- In₂GaAlP₄ (P-4m2), at the lattice parameters of In₂GaAlAs₄: PBE nearest-neighbor distance averaged over all atoms 2.547 Å, mean bond length between the P site and its 4 nearest neighbours 2.583 Å
- Sc₄Ga₃N₇ (Cm), at the lattice parameters of Sc₄In₃N₇: PBEsol nearest-neighbor distance averaged over all atoms 2.127 Å, mean bond length between the Ga site and its 6 nearest neighbours 2.272 Å
- CuPt-type InGaP₂, at the lattice parameters of InAlP₂: PBEsol nearest-neighbor distance averaged over all atoms 2.405 Å, mean bond length between the Ga site and its 4 nearest neighbours 2.406 Å
- GeSnO3 (Pm-3m), on the lattice of GeTiO3: PBEsol nearest-neighbor distance averaged over all atoms 2.080 Å, mean bond length between the Sn site and its 6 nearest neighbours 1.921 Å
- Ni₃Te₂ (P2₁/m), (001) in-plane biaxial strain of +1%, no out-of-plane cell relaxation: PBEsol nearest-neighbor distance averaged over all atoms 2.515 Å, shortest Ni–neighbor distance in the first coordination shell 2.484 Å, maximum first-shell bond length around nickel 2.689 Å
- NbAlN₂ (P3m1), at the lattice parameters of WAlN₂: PBE nearest-neighbor distance averaged over all atoms 1.912 Å, mean bond length between the Nb site and its 4 nearest neighbours 2.091 Å
- Mn₂NiCdSb₂ (R3m), (10-10) in-plane biaxial strain of -3%, no out-of-plane cell relaxation: PBEsol nearest-neighbor distance averaged over all atoms 2.527 Å, shortest Sb–neighbor distance in the first coordination shell 2.442 Å, maximum first-shell bond length around antimony 2.899 Å
- In₄O₄SeS (P-6m2), (0001) in-plane biaxial strain of +1%, no out-of-plane cell relaxation: r²SCAN nearest-neighbor distance averaged over all atoms 2.338 Å, shortest In–neighbor distance in the first coordination shell 2.210 Å, maximum first-shell bond length around indium 2.270 Å